Simulation summary

With r²SCAN+rVV10, we obtain for the reaction O-H* + InMe3 → O-InMe2* + CH4 (first ligand exchange) on dried amorphous SiO2, with strained, exposed Si and 1.4 free OH per nm² (1.45 nm² supercell) (remark: this method missed its lab check on barriers; may bind too strongly, as part of the slab is held; one patch of a glass that a learned potential made) an activation barrier (from the adsorbed state) of 0.46 eV and an overall barrier (largest rise from any state to a later one, desorption included) of 0.46 eV.
With rev-vdW-DF2//r²SCAN+rVV10, we obtain for the reaction H2O(g) → OH* + H* (dissociative adsorption) at two atoms of one trimer (bare As and bare As) on clean InAs(111)B-2×2 (1.92 nm² cell) (remark: r2SCAN+rVV10 missed its lab check on barriers) an activation barrier (from the adsorbed state) of 1.28 eV, a transition-state energy (relative to the separated reactants) of 1.06 eV, a reverse barrier of 0.60 eV and an overall barrier (largest rise from any state to a later one) of 1.28 eV.
With RPBE//r²SCAN+rVV10, we obtain for the etch step (*Ge)GeH2(OH) + HF(g) + H2O(g) → *GeH + GeH2F(OH)(g) + H2O(g) (HF breaking the last Ge-Ge back bond, with H2O as the proton's relay) on Ge(111) with a monolayer of H (one on each outermost Ge atom) (1.25 nm² surface cell) (remark: r2SCAN+rVV10 missed its lab check on barriers) an activation barrier (from the adsorbed state) of 1.56 eV, a transition-state energy (relative to the separated reactants) of 1.07 eV, a reverse barrier (from the adsorbed products) of 1.23 eV and an overall barrier (largest rise from any state to a later one, desorption included) of 1.56 eV.
With rev-vdW-DF2//r²SCAN+rVV10, we obtain for the ligand transfer F* + BCl3 → Cl* + BFCl2, which hands Cl to a top Al atom (originally bonded to 3 N and 3 F) on F-covered AlN(0001) having three F atoms for each four uppermost Al (1.33 nm² surface cell) (remark: r2SCAN+rVV10 missed its lab check on barriers; a higher saddle may lie on the way; the polar slab has an unscreened field) an activation barrier (from the adsorbed state) of 0.55 eV, a transition-state energy (relative to the separated reactants) of -1.27 eV and a reverse barrier (from the adsorbed products) of 0.62 eV.
With PBE0-D3(BJ) on r²SCAN+rVV10 geometries, we obtain for the reaction Si-O + NH3 → Si-NH2 + H-O of one molecule with one Si-O bond in CaMgSi2O6 glass (at a 1.68 Å scissile bond chosen as representative, where the attacked silicon has 4 O ligands and the leaving oxygen binds 2 Si and 1 Ca at 89° and 124° to the bond) (remark: barely checked against measurements; a learned potential made the glass; other bonds change too; probably about 0.2 eV too low, to judge by coupled cluster on molecules; the search is unsure in glasses with a metal; the highest of 2 saddles; includes the molecule's move from another atom, where it may react more easily) an activation barrier (from the molecule's lowest state beside the bond) of 0.58 eV.
With r²SCAN on r²SCAN+rVV10 geometries, we obtain for the reaction Al-O + H2 → Al-H + H-O of one molecule with one Al-O bond in LaAlO3 glass (for the bond that gave the lowest TS in the search) (remark: barely checked against measurements; a learned potential made the glass; probably about 0.2 eV too low, to judge by coupled cluster on molecules; the search is unsure in glasses with a metal; the molecule may have easier ways to react; the attacked bond doesn't fully break) an activation barrier (from the molecule's lowest state beside the bond) of 0.90 eV.
With HSE06-D3(BJ)//r²SCAN+rVV10, we obtain for the etch step Cl(g) → Cl (on its neighbour Si), with the surface's Si-Si parted (the first reaction of Cl• near the Si-Si back bond of (*Si)2(*SiH)SiCl) on Si(100)-(2×1):H with one H on each dimer atom (1.18 nm² surface cell) (remark: this method missed its lab check on barriers; a barrierless path may exist; another bond may react more easily; its electronic state is in doubt; semilocal DFT tends to lower or remove radicals' barriers; the etchant has already bound at the start; the path was followed in a higher electronic state; the saddle may be that of another motion) an activation barrier (from the start of the path) of 0.48 eV.
With RPBE//r²SCAN+rVV10, we obtain for the reaction Pb (adatom) + Ge (top layer) → Pb (top layer) + Ge (adatom) (an adatom's exchange into the top layer) on adsorbate-free Ge(001)-(2×1) (2.56 nm² surface cell) (remark: not checked against measurements) an activation barrier of 1.23 eV and a reverse barrier of 0.99 eV.
Calculations on the reaction SbH3(g) → SbH2* + H* (dissociative adsorption; SbH2 goes to the Ge atom and H to the Sn atom) at the two atoms of one dimer (bare Ge and bare Sn) on adsorbate-free Ge(001)-(2×1) (2.56 nm² surface cell) with rev-vdW-DF2//r²SCAN+rVV10 (remark: r2SCAN+rVV10 missed its lab check on barriers; a barrierless path may exist; a lower path may exist) yield an activation barrier (from the adsorbed state) of 0.75 eV, a transition-state energy (relative to the separated reactants) of 0.10 eV and a reverse barrier of 1.34 eV.
Calculations on the reaction NH2(g) + H* → NH3(g) (abstraction by a radical) at a surface N adatom on InN (0001) growth surface, 2×2, with N adatoms and H surface coverage (1.30 nm² surface cell) with rev-vdW-DF2//r²SCAN+rVV10 (remark: r2SCAN+rVV10 missed its lab check on barriers; the surface has already gained unpaired spins) yield an activation barrier (from the adsorbed state) of 0.47 eV and an overall barrier (largest rise from any state to a later one, desorption included) of 1.11 eV.
With rev-vdW-DF2//r²SCAN+rVV10, we obtain for the reaction CCl4(g) → CCl3* + Cl* (dissociative adsorption; CCl3 goes to the P atom and Cl to the In atom) at two bonded surface atoms (bare In and bare P) on clean (111)A surface of InP with 2×2 reconstruction (1.80 nm² surface cell) (remark: r2SCAN+rVV10 missed its lab check on barriers) an activation barrier (from the adsorbed state) of 0.45 eV, a transition-state energy (relative to the separated reactants) of 0.05 eV, a reverse barrier of 1.00 eV and an overall barrier (largest rise from any state to a later one) of 0.45 eV.
With HSE06-D3(BJ)//r²SCAN+rVV10, we obtain for the reaction O-GaCl2* + H2O → O-GaCl(OH)* + HCl (co-reactant's ligand exchange; following O-H* + GaCl3 → O-GaCl2* + HCl; the grafted Ga is bonded to one O and one OH of the surface) on wurtzite ZnO(0001) with a bridging hydroxyl coverage of 5.6 OH/nm² (1.08 nm² surface cell) (remark: r2SCAN+rVV10 missed its lab check on barriers; the barrier may be largely the molecule's release from another site; the polar slab has an unscreened field; the products lie above the transition state; the reference surface relaxed to a lower form; the saddle covers only part of the step) an activation barrier (from the adsorbed state) of 1.49 eV and a transition-state energy (relative to the separated reactants) of 0.32 eV.
With rev-vdW-DF2//r²SCAN+rVV10, we obtain for the ligand transfer F* + HCOOH → HCOO* + HF, which hands HCOO to a top Li atom (originally bonded to 5 F) on LiF(100) (1.18 nm² surface cell) (remark: r2SCAN+rVV10 missed its lab check on barriers; a lower path may exist; no saddle was found; the ligand ends on another atom) an activation barrier (from the adsorbed state) of 1.18 eV.
Calculations on the etch step CH3F(g) → CH3 (on 1 Al) + F (on 1 Al) (CH3F breaking its C-F bond) on bare Al(111) surface (1.10 nm² surface cell) with RPBE//r²SCAN+rVV10 (remark: not checked against measurements) yield an activation barrier (from the adsorbed state) of 0.69 eV, a transition-state energy (relative to the separated reactants) of 0.77 eV, a reverse barrier of 2.29 eV and an overall barrier (largest rise from any state to a later one) of 0.77 eV.
Calculations on the reaction N (adatom) + Si (top layer) → N (top layer) + Si (adatom) (an adatom's exchange into the top layer) on bare Si(001)-(2×1) surface, biaxial strain −1.5% (2.29 nm² surface cell) with RPBE//r²SCAN+rVV10 (remark: not checked against measurements; may be too high, as neighbouring dimers tilt alike at a saddle) yield an activation barrier (largest rise from a minimum to a saddle) of 0.92 eV and a reverse barrier (largest rise from a minimum to a saddle) of 0.53 eV.
Calculations on the reaction O-In(NMe2)2* + H2O → O-In(NMe2)(OH)* + HNMe2 (co-reactant's ligand exchange; following O-H* + In(NMe2)3 → O-In(NMe2)2* + HNMe2; the grafted In is bonded to two O of the surface) on hydroxylated bixbyite In2O3(111) surface with a bridging OH density of 3.4 nm⁻² (1.78 nm² surface cell) with rev-vdW-DF2//r²SCAN+rVV10 (remark: r2SCAN+rVV10 missed its lab check on barriers; a higher saddle may lie on the way; the barrier may be largely the molecule's release from another site) yield an activation barrier (from the adsorbed state) of 0.63 eV, a transition-state energy (relative to the separated reactants) of -0.50 eV, a reverse barrier (from the adsorbed products) of 0.28 eV and an overall barrier (largest rise from any state to a later one, desorption included) of 1.08 eV.
With rev-vdW-DF2//r²SCAN+rVV10, we obtain for the etch step CHF3(g) → CHF2 (on 1 Ni) + F (on 3 Ni) (CHF3 breaking its C-F bond) on bare Ni(111) surface (0.83 nm² surface cell) (remark: not checked against measurements) an activation barrier (from the adsorbed state) of 1.56 eV, a transition-state energy (relative to the separated reactants) of 1.43 eV, a reverse barrier of 1.49 eV and an overall barrier (largest rise from any state to a later one) of 1.56 eV.
Calculations on the reaction Si-N + HBr → Si-Br + H-N of one molecule with one Si-N bond in Si52N56H16 supercell representing Si-rich amorphous SiN:H with 13 at% H (for the bond that gave the lowest TS in the search) with r²SCAN on r²SCAN+rVV10 geometries (remark: barely checked against measurements; the glass is a bond-switching model; probably about 0.2 eV too low, to judge by coupled cluster on molecules; the molecule may have easier ways to react; the attacked bond doesn't fully break) yield an activation barrier (from the molecule's lowest state beside the bond) of 0.06 eV.
With r²SCAN on r²SCAN+rVV10 geometries, we obtain for the reaction Zr-O + NH3 → Zr-NH2 + H-O of one molecule with one Zr-O bond in ZrSiO4 glass (single representative site, r(Zr–O) = 2.24 Å, 6 O on the attacked Zr, 1 Si + 2 Zr on the leaving O, angles to the bond 106°/129°) (remark: barely checked against measurements; a learned potential made the glass; other bonds change too; probably about 0.2 eV too low, to judge by coupled cluster on molecules; the search is unsure in glasses with a metal; includes the molecule's move from another atom, where it may react more easily; the attacked bond doesn't fully break) an activation barrier (from the molecule's lowest state beside the bond) of 3.58 eV.
With r²SCAN+rVV10, we obtain for the etch step (*N)2Si(OH)2 + H2O(g) + NH3(g) → (*N)Si(OH)3 + *NH + NH3(g) (H2O breaking the Si-N back bond, with NH3 as the proton's relay; once the site has reacted with 1 H2O; the site also has a dative bond to *NH2) on NH2/NH-terminated β-Si3N4(0001) (6.0 and 6.0 nm⁻², respectively) (1.50 nm² surface cell) (remark: this method missed its lab check on barriers; a barrierless path may exist; a higher saddle may lie on the way; a lower path may exist; other bonds change too; the saddle covers only a later part of the step) an activation barrier (from the adsorbed state) of 2.56 eV and a transition-state energy (relative to the separated reactants) of 1.54 eV.
Calculations on the etch step Cl2(g) → Cl (held as an anion, near the surface but with no covalent bond to it) + Cl (on the site's own Ge and its neighbour Si), with the surface's Ge-Si (the named bond) parted (the first reaction of Cl2 near the Ge-Si dimer bond of (*Si)2(*SiCl)GeCl) on Si0.5Ge0.5(100)-(2×1) with one Cl per dimer atom (near the site: one Si atom starts bonded to Cl at 2.04, Ge at 2.38, Ge at 2.39, Ge at 2.46 Å, 1.22 nm² cell) with HSE06-D3(BJ)//r²SCAN+rVV10 with a ωB97M-V cluster correction (remark: r2SCAN+rVV10 missed its lab check on barriers; another bond may react more easily; one random arrangement of the alloy) yield an activation barrier (from the adsorbed state) of 0.90 eV, a transition-state energy (relative to the separated reactants) of 0.73 eV, a reverse barrier of 0.50 eV and an overall barrier (largest rise from any state to a later one) of 0.90 eV.
Calculations on the reaction AsH2C(CH3)3(g) + CH3* → AsHC(CH3)3* + CH4(g) (exchange with a surface group; the molecule's H atom bonds to the surface group's C atom, and the rest of the molecule stays on the surface) at a surface Al atom on otherwise clean (110)-oriented AlAs surface (adjacent As-H group, surface supercell of 1.36 nm²) with HSE06-D3(BJ)//r²SCAN+rVV10 (remark: not checked against measurements) yield an activation barrier (from the adsorbed state) of 1.17 eV, a transition-state energy (relative to the separated reactants) of -0.39 eV and a reverse barrier (from the adsorbed products) of 0.84 eV.
With r²SCAN+rVV10, we obtain for the reaction SiF4(g) → SiF3* + F* (dissociative adsorption) at two neighbouring top atoms (bare C and bare C) on 4H-polytype SiC(000-1) otherwise covered by H (0.98 nm² surface cell) (remark: this method missed its lab check on barriers; a barrierless path may exist; a lower path may exist; its electronic state is in doubt) an activation barrier (from the adsorbed state) of 0.54 eV, a transition-state energy (relative to the separated reactants) of 0.22 eV, a reverse barrier of 2.04 eV and an overall barrier (largest rise from any state to a later one) of 0.54 eV.
Calculations on the reaction O-H* + O-Al(NMe2)2* → (O)2Al(NMe2)* + HNMe2 (later ligand exchange; following O-H* + Al(NMe2)3 → O-Al(NMe2)2* + HNMe2; the grafted Al is bonded to one O and one OH of the surface) on hydroxylated α-Al2O3(0001) surface bearing 15.3 bridging OH per nm² (1.37 nm² supercell) with RPBE//r²SCAN+rVV10 (remark: r2SCAN+rVV10 missed its lab check on barriers) yield an activation barrier (from the start of the path) of 0.29 eV and a reverse barrier (from the adsorbed products) of 0.45 eV.